Calculated properties

pristine Mo(110), surface Mo atom (bonded to 10 Mo, and to 2 C and Mo of the adsorbate; 0.2 Å above the adsorbate-free surface's top heavy atom; one of 2 alike) beside intact adsorbed Mo(C6H6)2, θ = 0.89 nm⁻²
functional: r2SCAN ΔSCF on r2SCAN+rVV10 geometries
remark: its lab check passed, but had no case like this; partly dissociated, with a bond stretched by over 18%; at best metastable, as a reacted form is lower
binding energy Eb of the molybdenum 3d5/2 level with respect to the Fermi energy after calibration to one experimental line: 227.86 eV
Mo 3d5/2 core-level shift with respect to the substrate line: -0.04 eV
initial-state contribution to the Mo 3d5/2 core-level shift relative to the substrate peak: 0.12 eV
Mo 3d5/2 XPS shift due to final-state effects, measured from the substrate's own peak: -0.16 eV